At the LC-ωPBE level, a Si dangling bond (backed by three Si, a centre of the Pb family) near the interface of HfO₂/SiO₂ bilayer on Si(110) (0.8 Å into the Si from interface 4, the lower (110) face of Si against SiO2, total charge 0, reaction: Si• + H2 → Si-H + H) (remark: one path at one site in one model; the released atom ends up bonded, not free; the same calculation in HSE06 missed its lab check) shows a ΔEIS vs. DB⁰ + H₂(g) of 0.33 eV, a ΔETS vs. DB⁰ + H₂(g) of 1.26 eV and a final-state energy relative to the isolated neutral dangling bond and gas-phase H₂ of 0.23 eV.
At the LDA on PBEsol geometries level, a random distribution of Ar on the Ir sublattice of cubic Ir [Fm3̄m] (5.8 per 100 lattice sites) shows a N(EF) of 0.97 states/(eV atom).